First-principles data

Task: estimate the DFT (LDA) result for Ta2CoNi3 in R-3m (remark: doubtful: it includes the strain energy of another functional's geometry).
Answer: energy of mixing from TaCo2 and TaNi2 in the Fd-3m structure -15.29 meV/atom

Q: What does GFN1-xTB (tight binding) give for ordered GaP$_{0.4}$As$_{0.6}$ in Imm2, orthorhombic?
A: The volume is 23 Å³ per atom.

Q: What does CAM-B3LYP give for Ge$_{2}$As$_{2}$Te$_{5}$ in P$\bar{3}$m1, trigonal (-2.25% axial strain along [11$\bar{2}$0] at fixed cross-section) (remark: doubtful)?
A: The computed smallest direct gap is 2.334 eV.

Q: What does DFT (r2SCAN) give for TiCoNiAl in Pmmm, orthorhombic?
A: The formation energy is -0.5 eV per atom.

Task: estimate the rVV10 result for TeP$_{2}$O$_{6}$F$_{2}$ in P$\bar{3}$, trigonal.
Answer: bulk modulus 24 GPa

Q: What does DFT (r2SCAN) give for Na$_{4}$Zn in I4/mmm, tetragonal (remark: without LO-TO splitting)?
A: The highest zone-center phonon frequency is 145 cm⁻¹.

Task: estimate the LAK result for Ca$_{3}$AgMg$_{2}$ in P4/mmm, tetragonal.
Answer: formation energy -0.1 eV per atom

Task: estimate the DFT (r2SCAN) result for Pd$_{3}$Ni$_{3}$GeSi$_{2}$ in P$\bar{6}$, hexagonal.
Answer: resistivity at 300 K 18 μΩ cm

Task: estimate the DFT (PBEsol) result for LaCoNiGa$_{5}$ in Imm2, orthorhombic.
Answer: volume 16 Å³ per atom

Q: What does LAK give for PbRuTeO$_{6}$ in P312, trigonal (+2% equibiaxial strain in (0001))?
A: The largest spin moment on one atom is 1.501 μB.

Task: estimate the DFT (LDA) result for RbCl$_{2}$F in P4/mmm, tetragonal (+1% axial strain along [100] at fixed cross-section).
Answer: energy relative to the unstrained cell 0.008 meV/atom and uniaxial stress, positive in tension 0.371 GPa

Q: What does PET-MAD-S 1.6 (machine-learned potential) give for BaAlGaPo$_{4}$ in I222, orthorhombic?
A: The transverse speed of sound in a polycrystal is 1.421 km/s and the elastic Debye temperature is 139.3 K.